{"compound": "1T-titanium ditelluride", "space_group": "P-3m1", "method": "DFT-LDA", "spin-fluctuation repulsion μ_s": 0.26}